Relaxed structures from a DFT study of interstitial Be at the In core of the 90° Shockley partial in InP (F-43m)

They can include metastable forms and reference structures, such as a clean host or a free molecule. Learned potentials proposed many of the starting structures, and made any amorphous part.

The defect in the dipole's cell (BeIn288P288, charge +2), relaxed in r2SCAN:
577
Lattice="20.4103 -20.5032 0.021 22.9027 20.5032 -0.0398 0 0 16.707" pbc="T T T"
P 11.409 -10.671 0.022
In 21.084 -9.818 0.009
P 28.306 -7.268 -0.001
P 21.135 -7.23 0.002
In 8.941 -6.366 0.014
In 23.564 -6.404 0.002
In 30.708 -6.435 0.021
P 30.786 -3.868 0.008
P 37.692 -3.931 -0.001
P 8.841 -3.812 0.015
In 3.959 -2.974 0.005
In 1.105 0.429 0.002
In 8.169 0.411 0.032
P 36.879 2.936 -0.008
P 22.089 3.012 -0.01
In 24.518 3.884 -0.015
P 24.605 6.432 -0.006
P 31.886 6.363 0.039
P 17.44 6.469 -0.004
In 34.308 7.249 -0.007
In 19.836 7.296 -0.01
In 27.029 7.276 -0.001
P 12.648 9.79 -0.016
P 19.843 9.84 0.002
P 27.053 9.833 -0.006
In 15.041 10.626 0.029
In 22.238 10.702 -0.011
In 29.472 10.689 0.007
P 22.182 13.256 -0.016
P 29.434 13.25 -0.015
In 17.391 14.025 -0.005
In 24.586 14.11 -0.022
In 19.638 17.494 -0.032
P 3.53 -0.437 0.065
In 31.881 3.785 0.113
P 15.006 13.172 0.086
P 19.425 -0.527 0.165
In 14.489 0.6 0.181
In 33.191 -3.09 0.286
P 33.936 -0.619 0.901
In 12.007 0.601 1.469
P 36.008 -0.63 1.743
P 12.735 -3.721 1.929
In 12.655 -6.305 2.029
P 30.062 -0.497 2.006
In 40.847 0.449 2.039
In 25.479 0.471 1.983
P 11.417 3.047 2.012
In 6.75 3.898 2.031
In 13.775 3.95 2.041
In 9.063 7.28 2.028
In 23.222 17.514 2.049
P 22.84 20.06 2.046
P 17.624 -17.505 2.089
In 20.034 -16.648 2.094
P 19.912 -14.09 2.092
P 27.081 -14.058 2.066
In 15.032 -13.27 2.098
In 22.317 -13.239 2.09
P 15.033 -10.684 2.093
P 22.286 -10.673 2.087
P 29.45 -10.681 2.076
In 31.86 -9.902 2.087
In 10.211 -9.763 2.116
In 17.46 -9.836 2.095
In 24.691 -9.828 2.087
P 31.846 -7.364 2.092
P 24.729 -7.268 2.085
P 10.221 -7.176 2.102
P 17.489 -7.245 2.099
In 19.916 -6.46 2.092
In 27.134 -6.426 2.084
P 27.236 -3.865 2.075
P 5.216 -3.813 2.106
P 20.085 -3.699 2.095
In 36.516 -3.143 2.103
In 29.637 -3.038 2.094
In 7.635 -2.91 2.139
In 15.243 -2.94 2.059
In 22.636 -2.941 2.077
Be 19.743 -1.544 2.109
P 15.848 -0.44 2.12
P 23.03 -0.404 2.051
In 4.775 0.435 2.131
In 18.092 0.636 2.096
P 4.388 2.982 2.07
P 25.734 3.013 2.061
P 18.503 3.099 2.083
In 35.552 3.721 2.08
In 28.192 3.841 2.072
In 20.935 3.888 2.081
P 35.51 6.319 2.069
P 21.009 6.432 2.085
P 28.251 6.403 2.081
P 13.838 6.477 2.08
In 30.685 7.247 2.132
In 16.238 7.272 2.092
In 23.415 7.297 2.084
P 16.245 9.812 2.115
P 23.438 9.85 2.082
P 30.704 9.826 2.096
In 18.635 10.666 2.093
In 25.849 10.707 2.081
P 18.585 13.216 2.094
P 25.809 13.265 2.071
In 20.97 14.089 2.076
In 28.223 14.132 2.076
P 20.836 16.644 2.057
In 34.228 -6.543 2.222
P 7.231 -0.373 2.252
P 33.041 2.885 2.252
P 34.167 -4.005 2.409
In 32.367 0.415 2.654
P 12.291 -0.421 3.851
P 19.432 -0.51 4.038
In 28.857 0.436 4.043
In 37.087 0.427 3.992
In 11.616 -2.888 4.09
P 26.47 -0.435 4.136
P 39.564 -0.437 4.056
P 14.911 2.978 4.119
P 36.852 2.97 4.15
P 7.871 3.109 4.142
In 39.291 3.838 4.13
In 10.258 3.943 4.116
P 10.255 6.482 4.119
P 24.434 16.652 4.142
In 19.637 17.527 4.133
P 21.226 -17.515 4.181
In 23.625 -16.657 4.184
P 16.276 -14.103 4.18
P 23.505 -14.1 4.178
In 25.901 -13.253 4.172
In 18.697 -13.249 4.178
P 11.413 -10.683 4.195
P 18.675 -10.681 4.178
P 25.855 -10.698 4.175
In 28.254 -9.876 4.169
In 13.823 -9.783 4.175
In 21.085 -9.826 4.169
P 28.252 -7.333 4.175
P 13.835 -7.196 4.153
P 21.138 -7.24 4.174
In 30.666 -6.597 4.188
In 16.275 -6.406 4.202
In 23.562 -6.408 4.168
In 9.019 -6.237 4.195
P 30.644 -4.072 4.167
P 37.703 -3.905 4.205
P 16.362 -3.834 4.201
P 23.703 -3.847 4.177
P 9.053 -3.631 4.199
In 3.933 -2.986 4.184
In 26.121 -2.98 4.163
P 3.535 -0.443 4.176
In 1.131 0.436 4.151
In 14.666 0.418 4.202
In 21.881 0.47 4.158
P 22.105 3.009 4.161
P 29.369 2.954 4.185
In 17.28 3.871 4.188
In 24.534 3.875 4.154
P 17.405 6.412 4.187
P 24.622 6.431 4.163
P 31.881 6.353 4.244
In 34.311 7.233 4.164
In 12.651 7.289 4.17
In 19.805 7.262 4.176
In 27.044 7.291 4.166
P 12.642 9.826 4.175
P 19.828 9.812 4.177
P 27.08 9.856 4.165
In 15.05 10.613 4.214
In 22.224 10.685 4.171
In 29.501 10.737 4.176
P 22.173 13.239 4.164
P 29.502 13.317 4.159
In 17.394 14.043 4.189
In 24.574 14.098 4.158
In 18.8 -3.081 4.319
In 31.864 3.776 4.335
P 15.027 13.151 4.265
In 8.34 0.591 4.383
In 32.933 -3.13 4.489
P 32.263 -0.639 5.13
In 10.822 0.593 5.658
P 30.185 -0.634 5.952
P 36.125 -0.504 6.136
In 40.817 0.433 6.146
In 29.593 -3.128 6.241
In 25.382 0.474 6.246
P 18.502 2.939 6.221
P 11.428 3.035 6.177
In 13.81 3.863 6.229
In 28.145 3.864 6.246
P 13.834 6.414 6.241
In 9.065 7.274 6.223
P 25.798 13.244 6.243
In 20.97 14.096 6.249
In 28.211 14.108 6.241
P 20.832 16.654 6.225
In 23.219 17.525 6.227
P 22.847 20.075 6.193
P 17.6 -17.517 6.262
In 20.017 -16.661 6.266
P 19.9 -14.1 6.269
P 27.081 -14.064 6.275
In 15.071 -13.229 6.27
In 22.307 -13.246 6.264
P 15.047 -10.66 6.258
P 22.272 -10.679 6.261
P 29.45 -10.683 6.261
In 31.855 -9.882 6.29
In 10.212 -9.77 6.283
In 17.472 -9.83 6.269
In 24.677 -9.833 6.258
P 17.52 -7.264 6.264
P 24.707 -7.274 6.263
P 31.846 -7.342 6.3
P 10.219 -7.182 6.279
In 27.115 -6.453 6.264
In 19.941 -6.431 6.279
In 12.652 -6.31 6.27
P 20.132 -3.866 6.302
P 27.196 -3.898 6.265
P 5.195 -3.843 6.263
P 12.713 -3.722 6.272
In 36.508 -3.052 6.277
In 22.553 -2.961 6.261
In 7.601 -2.919 6.267
In 15.199 -2.932 6.327
P 6.986 -0.431 6.32
P 22.962 -0.428 6.262
In 4.616 0.428 6.3
In 18.088 0.413 6.31
P 4.379 2.987 6.258
P 25.701 3.013 6.255
In 20.904 3.847 6.25
In 35.642 3.843 6.279
In 6.752 3.889 6.26
P 21.002 6.4 6.256
P 28.236 6.421 6.263
P 35.556 6.403 6.255
In 16.225 7.253 6.284
In 23.408 7.273 6.251
In 30.668 7.27 6.308
P 16.242 9.797 6.302
P 23.432 9.829 6.255
P 30.698 9.842 6.271
In 18.634 10.651 6.267
In 25.844 10.687 6.253
P 18.592 13.2 6.267
In 34.239 -6.536 6.37
P 15.649 -0.397 6.395
P 33.222 2.939 6.434
P 34.192 -3.992 6.487
In 33.851 0.464 6.825
P 10.574 -0.432 8.037
In 29.143 0.439 8.191
In 37.362 0.401 8.17
In 25.891 -13.202 8.346
P 25.871 -10.651 8.349
In 28.277 -9.823 8.345
P 13.883 -7.235 8.329
P 16.471 -3.852 8.349
In 26.111 -2.956 8.344
In 11.249 -2.902 8.267
P 19.375 -0.468 8.319
P 39.746 -0.455 8.28
P 26.648 -0.43 8.261
In 21.777 0.456 8.33
P 36.878 2.933 8.346
P 7.932 2.984 8.325
P 22.08 2.995 8.342
P 29.397 2.979 8.312
P 15.01 3.093 8.328
In 39.292 3.849 8.325
In 10.291 3.892 8.279
In 17.387 3.87 8.339
In 24.501 3.877 8.341
P 10.254 6.438 8.303
P 24.602 6.426 8.347
In 12.654 7.246 8.33
In 34.307 7.25 8.347
In 19.835 7.284 8.349
P 12.649 9.786 8.341
P 27.051 9.831 8.348
In 22.236 10.696 8.344
P 29.433 13.248 8.339
P 22.18 13.251 8.338
In 24.584 14.108 8.332
P 24.45 16.663 8.315
In 19.637 17.492 8.322
P 21.215 -17.519 8.357
In 23.61 -16.654 8.36
P 16.278 -14.094 8.362
P 23.506 -14.092 8.353
In 18.698 -13.245 8.361
P 11.412 -10.669 8.376
P 18.672 -10.681 8.359
In 13.835 -9.808 8.354
In 21.087 -9.834 8.358
P 21.14 -7.268 8.361
P 28.303 -7.267 8.354
In 8.94 -6.367 8.371
In 16.318 -6.409 8.358
In 23.549 -6.4 8.353
In 30.705 -6.436 8.376
P 30.784 -3.869 8.364
P 37.692 -3.933 8.353
P 8.839 -3.813 8.37
P 23.699 -3.836 8.35
In 3.957 -2.975 8.36
In 18.907 -2.996 8.374
P 3.527 -0.438 8.421
In 1.102 0.429 8.356
In 8.178 0.411 8.392
P 17.453 6.415 8.35
P 31.884 6.361 8.393
In 27.025 7.273 8.354
P 19.842 9.83 8.356
In 15.042 10.62 8.393
In 29.47 10.687 8.362
P 15.007 13.168 8.444
In 17.391 14.023 8.351
In 31.875 3.783 8.467
In 33.189 -3.09 8.64
In 14.55 0.586 8.553
P 33.934 -0.619 9.255
In 12.05 0.588 9.829
P 36.006 -0.631 10.097
P 12.741 -3.722 10.281
In 25.397 0.455 10.342
P 17.622 -17.508 10.442
In 20.033 -16.65 10.448
P 19.911 -14.095 10.446
P 27.079 -14.059 10.42
In 22.317 -13.246 10.444
P 15.031 -10.691 10.447
P 22.286 -10.686 10.441
P 29.446 -10.682 10.429
In 31.857 -9.903 10.441
In 17.457 -9.836 10.448
In 24.684 -9.823 10.441
P 31.844 -7.365 10.446
P 24.72 -7.264 10.438
In 19.935 -6.416 10.445
In 27.123 -6.424 10.437
In 12.658 -6.303 10.383
P 20.103 -3.851 10.45
P 27.23 -3.865 10.428
In 22.527 -2.963 10.432
In 29.629 -3.04 10.447
In 15.256 -2.935 10.413
P 30.054 -0.499 10.36
P 22.949 -0.425 10.409
In 40.845 0.447 10.393
P 4.387 2.984 10.424
P 11.436 3.034 10.366
P 18.522 2.968 10.436
P 25.714 2.997 10.415
In 35.548 3.718 10.433
In 28.173 3.831 10.425
In 6.75 3.897 10.385
In 13.797 3.934 10.399
In 20.908 3.864 10.436
P 35.506 6.316 10.422
P 21.009 6.414 10.439
P 28.245 6.396 10.435
P 13.847 6.465 10.434
In 16.257 7.237 10.446
In 9.061 7.28 10.382
In 23.41 7.288 10.437
P 23.436 9.843 10.435
P 30.703 9.823 10.45
In 18.635 10.659 10.446
In 25.846 10.703 10.435
P 18.584 13.209 10.447
P 25.807 13.262 10.425
In 20.969 14.086 10.429
In 28.221 14.13 10.43
P 20.835 16.641 10.411
In 23.221 17.512 10.403
P 22.838 20.058 10.4
In 15.028 -13.273 10.451
In 10.21 -9.764 10.469
P 17.512 -7.265 10.452
P 10.223 -7.177 10.456
P 5.214 -3.814 10.46
In 36.516 -3.144 10.456
In 7.633 -2.911 10.494
P 15.919 -0.454 10.47
In 4.773 0.436 10.485
In 18.284 0.42 10.461
In 30.679 7.242 10.486
P 16.251 9.784 10.468
In 34.225 -6.542 10.575
P 7.229 -0.374 10.605
P 33.037 2.883 10.604
P 34.167 -4.005 10.762
In 32.359 0.415 11.003
P 12.339 -0.425 12.222
In 37.085 0.425 12.345
In 11.623 -2.886 12.437
P 39.563 -0.439 12.41
In 28.838 0.433 12.39
P 21.225 -17.516 12.535
In 23.623 -16.656 12.538
P 16.274 -14.107 12.533
P 23.502 -14.099 12.536
In 18.694 -13.255 12.531
In 25.898 -13.251 12.525
P 11.416 -10.682 12.548
P 18.674 -10.691 12.529
P 25.851 -10.697 12.527
In 28.25 -9.875 12.522
In 13.827 -9.776 12.524
In 21.088 -9.842 12.527
P 21.143 -7.279 12.521
P 28.248 -7.332 12.527
P 13.85 -7.188 12.503
In 30.662 -6.596 12.54
In 16.295 -6.38 12.528
In 23.548 -6.405 12.523
In 9.02 -6.236 12.545
P 30.643 -4.072 12.519
P 16.421 -3.812 12.539
P 23.691 -3.845 12.515
In 3.932 -2.987 12.538
In 18.878 -2.973 12.506
In 26.101 -2.983 12.511
P 3.533 -0.444 12.528
P 26.448 -0.437 12.48
In 1.129 0.435 12.504
In 14.733 0.399 12.548
In 21.805 0.451 12.525
P 29.362 2.95 12.535
P 14.932 2.964 12.48
P 22.096 2.994 12.517
P 36.85 2.968 12.502
P 7.877 3.106 12.493
In 17.324 3.802 12.527
In 39.289 3.835 12.483
In 10.266 3.938 12.463
In 24.517 3.869 12.506
P 17.419 6.362 12.541
P 24.62 6.426 12.517
P 10.257 6.479 12.469
In 34.31 7.234 12.517
In 12.653 7.285 12.517
In 19.805 7.251 12.525
In 27.041 7.288 12.519
P 12.642 9.823 12.525
P 19.828 9.803 12.53
P 27.079 9.854 12.518
In 22.222 10.68 12.524
In 29.5 10.736 12.528
P 22.171 13.235 12.517
P 29.503 13.317 12.512
In 17.393 14.042 12.54
In 24.572 14.096 12.511
P 24.433 16.65 12.495
In 19.637 17.525 12.487
P 37.703 -3.906 12.557
P 9.056 -3.629 12.551
P 19.377 -0.449 12.615
P 31.88 6.352 12.597
In 15.051 10.609 12.556
P 15.027 13.148 12.614
In 8.351 0.588 12.73
In 31.858 3.774 12.687
In 32.932 -3.128 12.84
P 32.26 -0.637 13.478
In 10.838 0.59 13.998
P 30.182 -0.634 14.297
P 36.124 -0.504 14.491
In 40.817 0.433 14.5
P 11.429 3.035 14.528
P 22.847 20.075 14.547
P 17.599 -17.517 14.615
In 20.017 -16.661 14.621
P 19.9 -14.1 14.624
P 27.081 -14.064 14.626
In 15.07 -13.229 14.621
In 22.307 -13.246 14.626
P 15.047 -10.66 14.608
P 22.272 -10.679 14.627
P 29.45 -10.682 14.611
In 31.855 -9.881 14.639
In 10.212 -9.769 14.633
In 17.472 -9.83 14.612
In 24.677 -9.833 14.613
P 17.52 -7.264 14.603
P 24.707 -7.275 14.615
P 10.219 -7.182 14.63
In 27.114 -6.454 14.618
In 19.942 -6.432 14.596
In 12.653 -6.31 14.611
P 20.132 -3.868 14.559
P 27.196 -3.899 14.609
P 5.196 -3.843 14.616
P 12.717 -3.723 14.619
In 29.592 -3.129 14.592
In 36.508 -3.052 14.629
In 22.553 -2.963 14.604
In 7.603 -2.917 14.618
In 15.204 -2.929 14.627
P 22.963 -0.429 14.613
In 4.616 0.429 14.649
In 25.383 0.473 14.599
P 18.506 2.94 14.641
P 4.379 2.987 14.611
P 25.701 3.012 14.605
In 20.904 3.849 14.599
In 35.641 3.842 14.631
In 6.753 3.888 14.608
In 13.813 3.861 14.573
In 28.145 3.864 14.597
P 13.835 6.413 14.589
P 21.003 6.402 14.612
P 28.236 6.42 14.616
P 35.556 6.403 14.607
In 9.065 7.274 14.57
In 16.224 7.255 14.61
In 23.408 7.274 14.603
P 16.241 9.798 14.645
P 23.433 9.83 14.609
P 30.698 9.842 14.624
In 18.634 10.652 14.616
In 25.844 10.687 14.605
P 18.592 13.2 14.619
P 25.799 13.245 14.596
In 20.97 14.097 14.601
In 28.211 14.108 14.593
P 20.831 16.654 14.579
In 23.219 17.525 14.58
P 31.846 -7.341 14.651
In 34.238 -6.535 14.718
P 6.987 -0.429 14.664
In 18.101 0.407 14.67
In 30.668 7.27 14.661
P 34.191 -3.991 14.837
P 15.662 -0.398 14.792
P 33.222 2.938 14.784
In 33.849 0.463 15.176
P 10.56 -0.435 16.376
In 29.168 0.441 16.537
In 37.362 0.402 16.523
In 18.839 -3.103 16.567
In 11.25 -2.9 16.611
P 39.746 -0.453 16.634
P 26.677 -0.431 16.6
In 10.284 3.898 16.623
P 21.216 -17.518 16.71
In 23.612 -16.655 16.715
P 16.28 -14.09 16.715
P 23.509 -14.092 16.711
In 18.7 -13.24 16.715
In 25.894 -13.203 16.699
P 18.672 -10.671 16.711
P 25.874 -10.652 16.701
In 13.832 -9.816 16.703
In 28.281 -9.824 16.698
P 13.869 -7.243 16.679
In 16.3 -6.435 16.685
P 16.418 -3.873 16.69
P 23.712 -3.84 16.688
In 26.132 -2.955 16.693
In 21.845 0.476 16.692
P 7.928 2.985 16.675
P 29.405 2.982 16.663
P 14.995 3.101 16.687
In 17.349 3.943 16.673
In 39.293 3.852 16.678
P 10.253 6.442 16.653
In 12.652 7.25 16.676
P 24.452 16.665 16.668
